Computed values

Crystal & Space group & System & Method & Remark & Result \\
\hline
Cr$_2$Nb$_4$C$_3$ & P$\bar{3}$m1, #164 & - & PW91 & doubtful & mean density of states in a window of roughly ±0.2 eV centred on E$_F$ 0.665 states/eV per atom \\
TaNbN$_2$ & P$\bar{6}$m2, #187 & - & r2SCAN meta-GGA & - & mean density of states in a window of roughly ±0.2 eV centred on E$_F$ 0.167 states/eV per atom; average Fermi velocity 4.315 10⁵ m/s \\
Zr6AlSb & C2/m & - & DFT (PBE) & - & mean density of states in a window of roughly ±0.2 eV centred on E$_F$ 1.088 states/eV per atom \\
Pd & - & ε$_{biax}$ = -1% in the (001) plane & revPBE+SOC & - & mean density of states in a window of roughly ±0.2 eV centred on E$_F$ 2.023 states/eV per atom; average Fermi velocity 2.919 10⁵ m/s \\
TaVN$_2$ & Imm2, #44 & in the unit cell of TaNbN$_2$ & DFT (PBE) & - & mean density of states in a window of roughly ±0.2 eV centred on E$_F$ 0.094 states/eV per atom \\
WMoSi$_4$ & Cmmm, #65 & ε$_{biax}$ = +3% in the (100) plane & DFT-LDA & - & mean density of states in a window of roughly ±0.2 eV centred on E$_F$ 0.107 states/eV per atom; E$_{strain}$ 39.62 meV per atom; average in-plane normal stress (+ tensile, − compressive) 15.00 GPa \\
KCu$_4$S$_3$ & P4/mmm, #123 & - & r2SCAN meta-GGA & - & mean density of states in a window of roughly ±0.2 eV centred on E$_F$ 0.450 states/eV per atom \\
LaIrSi$_3$ & I4mm, #107 & ε$_{biax}$ = -2.25% in the (110) plane & SCAN & - & mean density of states in a window of roughly ±0.2 eV centred on E$_F$ 0.302 states/eV per atom \\
CoZn & P$\bar{6}$m2, #187 & - & revPBE & - & mean density of states in a window of roughly ±0.2 eV centred on E$_F$ 1.094 states/eV per atom; average Fermi velocity 2.747 10⁵ m/s; DOS spin polarization near E$_F$ -68.39 %; maximum site-projected spin moment 1.453 μB \\
MoReS4 & Pm & - & DFT-LDA & - & mean density of states in a window of roughly ±0.2 eV centred on E$_F$ 0.469 states/eV per atom \\
Ba2AsTaO6 & P4/mmm & - & DFT-LDA & - & mean density of states in a window of roughly ±0.2 eV centred on E$_F$ 0.050 states/eV per atom \\
Mn$_3$Fe$_2$Ni$_5$ & P4/mmm, #123 & ε$_{biax}$ = -0.75% in the (001) plane & DFT (PBE) & - & mean density of states in a window of roughly ±0.2 eV centred on E$_F$ 0.976 states/eV per atom; DOS spin polarization near E$_F$ -67.34 %; maximum site-projected spin moment 3.472 μB; E$_{strain}$ 0.978 meV per atom; average in-plane normal stress (+ tensile, − compressive) -1.246 GPa \\